As-doped SnO₂ (P42/mnm, 4.17% of Sn sites substituted, 1.1×10²¹ cm⁻³) (periodically repeated neutral dopants, lattice constants fixed at the undoped r2SCAN values, no SOC) was studied in LAK on r2SCAN geometries (remark: the same calculation in HSE06 missed its lab check), where its rise of the absorption edge (undoped host with as many electrons in rigid bands) equals 1.445 eV, its optical effective mass (undoped host with as many electrons in rigid bands) equals 0.408 m_e and its unscreened plasma energy (undoped host with as many electrons in rigid bands) equals 1.97 eV. Within r2SCAN meta-GGA, a Ga atom (bonded to 4 O; 3.78 Å from the defect) at an O vacancy holding one H (charge -1; as H on metal; the missing O was bonded to 3 Ga; nearest metals Ga at 1.9 Å, Ga at 1.9 Å, Ga at 2.3 Å, Zn at 3.2 Å and Ga at 3.3 Å) in amorphous Ga-Zn-O with Ga:Zn = 2:1 (remark: such values missed their lab check; a learned potential made the glass; metals trap two of the electrons, and in HSE06 such forms are almost never as stable as charge +1) is found to have a quadrupole coupling C_Q of ⁷¹Ga of -14.4 MHz and a field-gradient asymmetry η of 0.59. Within r2SCAN+rVV10, one Ne atom in hydrogenated amorphous silicon nitride (SiN:H) with 20% H (modelled as Si44N62H26) (at one cell's bottleneck, in a ring of 8 Si and 8 N atoms, centred 1.87 Å from the nearest atom of the undisturbed glass, closest contact Ne to H 2.12 Å) (remark: not checked against measurements; the glass is a bond-switching model; the barrier is only a lower bound for its path; the top is approximate, as no saddle converged) is found to have a barrier to permeation (highest point of the easiest path through the glass, relative to the free gas) of 1.14 eV, a barrier to diffusion (highest point of the easiest path through the glass, relative to the lowest site) of 1.13 eV and a zero-point correction to the barrier to permeation of 0.04 eV. Within r2SCAN meta-GGA, a C dangling bond (backed by three Si) near the interface of SiO2 on the polar faces of 4H-SiC (0.8 Å into the 4H-SiC from interface 2, the C face, (000-1), of 4H-SiC against SiO2, total charge 0, reaction: C• + H2 → C-H + H) (remark: one path at one site in one model; the same calculation in HSE06 missed its lab check) is found to have an energy of the initial state relative to the neutral dangling bond alone and H2 in the gas of 0.36 eV, an energy of the transition state relative to the neutral dangling bond alone and H2 in the gas of 0.51 eV and a reaction energy from separated reactants to separated products of 0.25 eV.